DFT results

formula; space group; method; remark; result
GeYb2; Fm-3m; r²SCAN; the magnetic order is undecided; "maximum local moment m_max 0.10 μ_B; magnetisation μ0M 0.02 T; unsigned degree of spin polarisation at EF 79 %; energy of the lowest non-ferromagnetic order relative to the ferromagnetic state 0.0 meV per magnetic atom"
LiMnBi; P4/nmm; r2SCAN+rVV10; -; "maximum local moment m_max 4.12 μ_B; magnetisation μ0M 0.00 T; energy of the lowest non-ferromagnetic order relative to the ferromagnetic state -260 meV per magnetic atom"
NiPS; P2_13; r²SCAN; the magnetic order is undecided; "maximum local moment m_max 0.48 μ_B; magnetisation μ0M 0.16 T; unsigned degree of spin polarisation at EF 49 %; energy of the lowest non-ferromagnetic order relative to the ferromagnetic state 4 meV per magnetic atom"
Zr3FeAl3Ge2; P-62m; r²SCAN; -; "maximum local moment m_max 1.52 μ_B; magnetisation μ0M 0.00 T; unsigned degree of spin polarisation at EF 0.0 %; energy of the lowest non-ferromagnetic order relative to the ferromagnetic state -17.1 meV per magnetic atom"
CoLiScSn; F-43m; r²SCAN; -; "maximum local moment m_max 1.35 μ_B; magnetisation μ0M 0.00 T; unsigned degree of spin polarisation at EF 0.0 %; energy of the lowest non-ferromagnetic order relative to the ferromagnetic state -11.7 meV per magnetic atom"
CoLuNi3P2; Pmn2_1; r²SCAN; -; "maximum local moment m_max 1.31 μ_B; magnetisation μ0M 0.00 T; unsigned degree of spin polarisation at EF 0.0 %; energy of the lowest non-ferromagnetic order relative to the ferromagnetic state -55 meV per magnetic atom"
CoI12La7; P-1; r²SCAN; the magnetic order is undecided; "maximum local moment m_max 0.87 μ_B; magnetisation μ0M 0.01 T; energy of the lowest non-ferromagnetic order relative to the ferromagnetic state -1 meV per magnetic atom"
BeMn; Pm-3m; r²SCAN; -; "maximum local moment m_max 2.79 μ_B; magnetisation μ0M 1.59 T; unsigned degree of spin polarisation at EF 53 %; energy of the lowest non-ferromagnetic order relative to the ferromagnetic state 53 meV per magnetic atom"